At the r2SCAN meta-GGA level, Au at an interstitial site in ordered In₀.₅Al₀.₅P (space group P-4m2) (remark: this charge state isn't settled) shows a distance from the Au atom to its nearest neighbour, P (charge +1) of 2.36 Å, a distance from the Au atom to its nearest neighbour, P (charge 0) of 2.29 Å and a distance from the Au atom to its nearest neighbour, P (charge -1) of 2.30 Å.
According to r2SCAN with a full core hole, the O atom (of those within 4 Å) whose 1s level changes most at an O vacancy (charge +2) in a-InGaZnO₄ at a low density of 5.53 g/cm³ (remark: such values missed their lab check; a learned potential made the glass; some sites include a lasting rearrangement of the glass) has a shift of the onset of the O K-edge absorption (relative to the same atom without the defect, mean over 33 sites) of -0.19 eV, a shift of the onset of the O K-edge absorption (relative to the same atom without the defect, lowest of 33 sites) of -1.40 eV, a shift of the onset of the O K-edge absorption (relative to the same atom without the defect, highest of 33 sites) of 0.72 eV, a scatter (1σ) of the shift of the onset of the O K-edge absorption (over 33 sites) of 0.51 eV, a shift of the onset of the O K-edge absorption (relative to the same atom without the defect, mean over the 3 sites where it's bonded to 1 Ga and 3 Zn) of 0.07 eV and a shift of the onset of the O K-edge absorption (relative to the same atom without the defect, mean over the 5 sites where it's bonded to 2 In and 1 Ga) of -0.30 eV.
At the HSE06-D3(BJ) on r2SCAN+rVV10 geometries level, a bilayer of GaSe-type GaInS2 (S-Ga-In-S from the bottom) on ZrS2 in AbC BaaB stacking (site letters run upward, cations lowercase and anions uppercase, layers constrained to equal in-plane lattice constants) (remark: not checked against measurements) shows an electrostatic potential step (vacuum above minus below) of -471.6 mV.
At the HISS level, a Si dangling bond (backed by three O) with added H near the interface of SiO2 on Si(110) (model 2) (3.5 Å into the amorphous SiO2 from interface 1) (remark: one site in one model; a lower structure may be missing; the same calculation in HSE06 missed its lab check) shows a passivation reaction energy (negative if exothermic) exchanging atoms with H2 molecules (Fermi level at mid-gap of Si) of -1.74 eV.
At the LAK on r2SCAN geometries level, a Ga atom (bonded to 4 O; 3.67 Å from the defect) at interstitial H (charge -1; as H on metal; nearest metals Ga at 1.6 Å, Zn at 1.9 Å, Ga at 3.0 Å, Ga at 3.3 Å and Ga at 3.6 Å) in amorphous Ga-Zn oxide (Ga:Zn = 2:1) (remark: such values missed their lab check; a learned potential made the glass; usually not the lowest form at this charge; includes a lasting rearrangement of the glass; the sign means little, as η is near 1) shows a quadrupole coupling C_Q of ⁷¹Ga of 11.9 MHz.
According to G0W0@ωB97X-D3(BJ)//ωB97X-D3(BJ), gaseous SnCl2(PMe3) (name: dichloro(trimethylphosphine)tin) (remark: not checked against measurements) has a binding energy of occupied level 8 (counted from the highest, with levels of like energy grouped) of 12.9 eV, a binding energy of occupied level 9 (counted from the highest, with levels of like energy grouped) of 14.5 eV, a binding energy of occupied level 10 (counted from the highest, with levels of like energy grouped) of 14.9 eV, a binding energy of occupied level 11 (counted from the highest, with levels of like energy grouped) of 15.1 eV, a binding energy of occupied level 12 (counted from the highest, with levels of like energy grouped) of 15.8 eV and a binding energy of occupied level 13 (counted from the highest, with levels of like energy grouped) of 16.2 eV.
At the r2SCAN meta-GGA level, Al on Si's site next to P on Si's site in ZrSiO4 (space group I41/amd) (charge 0, Cs symmetry) shows a mean distance from P to 4 O neighbours (for the defect's P) of 1.538 Å and a net spin moment of 0 μB.
At the HSE06 on r2SCAN geometries level, an In atom (neighbours O at 2.10, 2.16, 2.19, 2.20 and 2.23 Å; nearest metal Zn at 2.95 Å; 2.63 Å from the defect) at an O vacancy with one H 3.9 Å away (charge 0; as H on metal; the missing O was bonded to 1 In and 3 Zn; the metals nearest to the vacant site are In at 1.9 Å, Zn at 1.9 Å, In at 2.4 Å, In at 2.6 Å and Zn at 3.2 Å) in In-Zn-O in the amorphous phase (In:Zn at. ratio 1:2) (remark: a learned potential made the glass; it may ionize in a larger cell; this form is never the stable one in HSE06) shows a net s spin on the atom (in its PAW sphere) of 0.002 electrons, a net p spin on the atom (in its PAW sphere) of 0.001 electrons and a net d spin on the atom (in its PAW sphere) of 0.001 electrons.
At the HSE06 hybrid DFT level, Al on N's site in a stack of amorphous Ta₂O₅ between TiN(001) electrodes with 5.2 more O per nm² (1.5 Å from the outermost electrode plane at interface 1, site bonded to 5 Ti, 8.6×10¹³ cm⁻²) (remark: one site in one model; the defect moves or rebonds away from this site) shows a Bader charge of the Al atom of 1.74 e.
According to r2SCAN meta-GGA, Co impurity in TaN (space group P-62m) (rich limits from the elemental reference phases or the onset of spontaneous vacancy formation, neglecting secondary compound phases) (remark: not checked against measurements; may not be converged with the cell's size; this route is in doubt) has an equilibrium activation energy of diffusion as an interstitial, from its most stable site (Ta-rich) of 4.56 eV and an equilibrium activation energy of diffusion as an interstitial, from its most stable site (N-rich) of 7.26 eV.
According to PBEsol on HSE06 geometries, C substituting for Si paired with Hf substituting for Si in beta-Si₃N₄ (space group P6₃/m) (charge +1, spin 1/2, about C1 symmetry, nucleus: Si with 4 N at 1.70 to 1.77 Å, 3.28 Å from the atom with the most spin) (remark: the isotropic part lacks core polarization) has an isotropic ²⁹Si hyperfine coupling a of 5.03 MHz and an axial ²⁹Si hyperfine coupling b (A∥ = a + 2b) of -0.64 MHz.
At the TASK on r2SCAN geometries level, InSb:Cd (F-43m, N_Cd = 4.5×10²⁰ cm⁻³, 3.12% of In sites) (non-SOC calculation, ordered array of charge-neutral dopants, undoped r2SCAN+rVV10 cell parameters) (remark: the same calculation in HSE06 missed its lab check) shows a rise of the absorption edge of 0.408 eV, an optical effective mass of the holes of 0.365 m_e and a unscreened plasma energy of 1.30 eV.
At the r2SCAN meta-GGA level, interstitial B at the C core of the 90° Shockley partial in SiC (space group F-43m) (Burgers vector 1/6⟨112⟩, line along ⟨110⟩, glide plane (111), core structure: glide set, with the double-period reconstruction, one defect per 12.3 Å of line) shows a distance from B to its nearest atom (at the core, charge +1) of 1.40 Å, a Löwdin charge of B (at the core, charge +1) of 0.21 e, a distance of its best site from the core's centre (charge +1) of 1.3 Å and an excess Voronoi volume of its best site in the clean core (charge +1) of -1.4 %.
At the RPBE on r2SCAN geometries level, diffusion of interstitial Sb in ZrN (space group Fm-3m) (remark: not checked against measurements) shows a migration barrier (in all three dimensions) of 2.93 eV, a solution energy at the highest saddle (against bulk Sb) of 14.40 eV, an energy of the true interstitial above the lowest form, where it takes a host atom's site of 2.84 eV and a migration barrier as a true interstitial, never resting on a host atom's site of 0.16 eV.
According to PBE0-D3(BJ)/SMD//B3LYP-D4, the GeH₃-H + H₂O₂ + F⁻ reaction in water oxidizing the Ge-H bond (3 additional explicit water molecules, 1 M preassociated etchant, single-step oxidation) (remark: this method missed its lab check; the change with temperature is unreliable; another saddle is lower in this method; ωB97M-V's barriers for Ge and SiGe are far above those from measured etch rates) has a log10 of the Eyring rate per bond in s⁻¹ (80 °C, 1 mol/L of preassociated etchant) of -10.9.
According to PBEsol ΔSCF on r2SCAN+rVV10 geometries, a surface Cu atom (bonded to 9 Cu, and to C of the adsorbate; 0.1 Å above the adsorbate-free surface's top heavy atom; one of 3 alike) beside the adsorbed product of the step AlMe3 → AlMe2* + Me* on pristine copper (111) substrate (surface concentration Γ = 1.14 nm⁻²) (remark: its lab check passed, but had no case like this; the product may have lower forms) has a core-level Cu 2p3/2 binding energy (from the Fermi level, calibrated to one measured line) of 932.65 eV and a core-level Cu 2p3/2 binding-energy shift (relative to the substrate's own line) of -0.17 eV.